crystal, system, method, remark, "height of the monolayer's topmost atom above that of the uncoated surface, excluding hydrogen atoms [Å]"
clean rhodium (111) surface, "ordered monolayer of the phosphonic acid C6H7O3P (R-PO(OH)2 → RPO3* + H2, R = phenyl), 4.02 molecules/nm², 2 per cell", rev-vdW-DF2, this kind of calculation missed its lab check, 7.1
adsorbate-free RuO₂(110), "ordered monolayer of C6H6O (R-OH → RO* + H*, R = phenyl, H* on a surface anion), 2.55 molecules/nm², 1 per cell", rev-vdW-DF2, "this kind of calculation missed its lab check; r2SCAN+rVV10's magnetism here may be an artefact; without spin, though the layer may be magnetic", 2.8
bare Ir(111), "ordered monolayer of the amine C8H19N (R-NH2 → RNH2*, R = octyl), 5.24 molecules per nm², 1 per cell", rev-vdW-DF2, this kind of calculation missed its lab check, 12.0
clean rutile TiO₂ (110) surface, "ordered monolayer of the carboxylic acid C13H26O2 (R-COOH → RCOO* + H*, R = dodecyl, H* on a surface anion), 2.61 molecules/nm², 1 per cell", rev-vdW-DF2, this kind of calculation missed its lab check; sensitive to the slab's thickness, 9.0
bare monoclinic ZrO2(001), "ordered monolayer of the phosphonic acid C18H39O3P (R-PO(OH)2 → RPO3H* + H*, R = octadecyl, H* on a surface anion), 2.48 molecules per nm², 2 per cell", rev-vdW-DF2, "this kind of calculation missed its lab check; protons moved, so the layer isn't quite the equation's product; includes a rearrangement of the surface", 11.8
bare Ta(110), "ordered monolayer of the alkyne C8H6 (R-C≡CH → RCC* + ½ H2, R = phenyl), 5.21 molecules per nm², 2 per cell", rev-vdW-DF2, this kind of calculation missed its lab check, 5.9
bare Ni(111), "ordered monolayer of the phosphonic acid C12H27O3P (R-PO(OH)2 → RPO3H* + ½ H2, R = dodecyl), 4.81 molecules per nm², 1 per cell", rev-vdW-DF2, this kind of calculation missed its lab check, 17.5
clean β-Mo₂N(001), "ordered monolayer of the thiol C4H10S (R-SH → RS* + ½ H2, R = butyl), 3.69 molecules/nm², 2 per cell", rev-vdW-DF2, this kind of calculation missed its lab check; r2SCAN+rVV10's magnetism here may be an artefact, 4.7
"bare CoSi2(111), ending in a Si-Co-Si trilayer", "ordered monolayer of the phosphonic acid C12H27O3P (R-PO(OH)2 → RPO3H* + ½ H2, R = dodecyl), 3.28 molecules/nm², 2 per cell", rev-vdW-DF2, this kind of calculation missed its lab check, 12.2
bare monoclinic HfO₂(001) substrate, "ordered monolayer of the carboxylic acid C12H22O2 (R-COOH → RCOO* + H*, R = undec-10-enyl, H* on a surface anion), 2.53 molecules/nm², 2 per cell", rev-vdW-DF2, this kind of calculation missed its lab check; includes a rearrangement of the surface, 8.2
adsorbate-free RuAl(110), "ordered monolayer of the thiol C11H24OS (R-SH → RS* + ½ H2, R = 11-hydroxyundecyl), 3.99 molecules/nm², 1 per cell", rev-vdW-DF2, this kind of calculation missed its lab check; r2SCAN+rVV10's magnetism here may be an artefact, 12.5